DFT results

Task: estimate the PET-OMat-S (machine-learned potential) result for Mn2CuS4 in Fd-3m.
Answer: formation energy from the elements -0.59 eV per atom

Task: estimate the BEEF-vdW result for Zr5AlPb2 in I4/mcm (remark: doubtful: it includes the strain energy of another functional's geometry).
Answer: formation energy from the elements -0.30 eV per atom

Task: estimate the DFT-LDA result for ordered Sr0.5Ca1.5Ge in Pmc21 (remark: doubtful: it includes the strain energy of another functional's geometry).
Answer: formation energy from the elements -0.66 eV per atom

Task: estimate the DFT (r2SCAN) result for GaPd6Sr2 in C2/m.
Answer: formation energy from the elements -0.62 eV per atom

Task: estimate the AM05 result for CdNa2SiSeS3 in Cm.
Answer: formation energy from the elements -0.89 eV per atom

Task: estimate the hybrid DFT (HSE06) result for ordered TaW0.5Mo1.5N2 in P4mm (remark: doubtful: it includes the strain energy of another functional's geometry).
Answer: formation energy from the elements -0.60 eV per atom

Q: What does hybrid DFT (HSE06) give for ZrInAgTe3 in P21/m (remark: doubtful: it includes the strain energy of another functional's geometry)?
A: The formation energy from the elements is -0.63 eV per atom.

Q: What does MACE-MPA-0 (machine-learned potential) give for PtPdFe2Ti4Sb4 in I-4?
A: The formation energy from the elements is -0.61 eV per atom.

Task: estimate the hybrid DFT (HSE06) result for an isolated sheet of Mn3CrTe8 in R-3m (1 ML) (remark: doubtful: it includes the strain energy of another functional's geometry).
Answer: formation energy from the elements -0.33 eV per atom

Task: estimate the PET-OMAD-S (machine-learned potential) result for ordered Sn0.6Si0.3Ge0.1 in R3m.
Answer: formation energy from the elements 0.11 eV per atom

Q: What does PET-MAD-S 1.6 (machine-learned potential) give for ordered Cd0.25Zn0.75S in Pmn21?
A: The formation energy from the elements is -0.95 eV per atom.

Q: What does MACE-MPA-0 (machine-learned potential) give for ZrSc3 in Pmmn?
A: The formation energy from the elements is -0.01 eV per atom.